Simulation summary

Calculations on an O atom (bonded to 2 In and 2 Ga; 2.88 Å from the defect) at an O vacancy (charge 0; the missing O was bonded to 2 In and 2 Zn; nearest metals In at 1.5 Å, Zn at 2.3 Å, In at 2.3 Å, Zn at 3.3 Å and Ga at 3.4 Å) in reduced-density amorphous InGaZnO4 (ρ = 5.24 g cm⁻³) with DFT-r2SCAN (remark: such values missed their lab check; a learned potential made the glass) yield a ¹⁷O C_Q of 2.90 MHz and an electric field gradient asymmetry parameter of 0.89.